DFT results

## orthorhombic ZnSiAsP (I2_12_12_1, No. 24)
r2SCAN+rVV10 results
density-of-states mass of the electrons: 0.67 mₑ
density-of-states mass of the holes: 0.57 mₑ
electrons' least distance to the next band, among the states near their edge: 0.29 eV
electron mass in the lightest direction: 0.27 mₑ
electron mass in the heaviest direction: 1.04 mₑ
distance from the electrons' edge to the other spin's: 0.00 eV

## BaIn2P2 (P63/mmc), (10-10) surface
r2SCAN+rVV10 results
ionization potential: 3.14 eV

## inverse Heusler Fe2CoGa
r2SCAN meta-GGA results
surface energy of the lowest termination of the easiest face: 1.40 J/m²

## VTe (P4/nmm)
r2SCAN+rVV10 results
shear modulus: 18 GPa
Young's modulus: 43 GPa

## spinel Ni2GeO4, (100) facet
r2SCAN+U+rVV10 results
remark: about 0.9 eV less on a face of like energy
semilocal electron affinity: 4.70 eV
semilocal ionisation energy: 7.51 eV

## hexagonal BaTaSe3 (P6_3/mmc, No. 194)
r2SCAN+rVV10 results
shear modulus: 13 GPa
Young's modulus: 37 GPa

## tetragonal FeCo4Ni4 (I4/mmm, No. 139)
r2SCAN meta-GGA results
density: 9.05 g/cm³
energy above competing phases: 51 meV/atom
cohesive energy: 4.70 eV/atom
states at Fermi level: 0.96 per eV per atom

## orthorhombic TaSe5 (Cmcm, No. 63)
r2SCAN+D4 results
barrier to sliding: 3.37 meV/Å²
barrier to sliding, at the harder gap if there are two: 3.37 meV/Å²

## tetragonal AgAlGeSe4 (I-4, No. 82)
r2SCAN meta-GGA results
electronic permittivity by r2SCAN: 7.02

## monoclinic CuAs2O6 (C2/m, No. 12), (001) facet
r2SCAN+U results
surface energy: 0.73 J/m²

## trigonal BaCa2Cl6 (P-31m, No. 162)
r2SCAN+rVV10 results
calculated band gap: 6.24 eV

## Zr2Fe3Ni4 (C2/m)
r2SCAN meta-GGA results
mean energy of a set of vacancies: 1.82 eV